Calculated properties

monoclinic Zr2NiPb (space group No. 11); r2SCAN+rVV10; formation energy per atom: -0.3 eV per atom
trigonal MgNdCo2P2 (space group No. 164); DFT (PBEsol); formation energy per atom: -0.8 eV per atom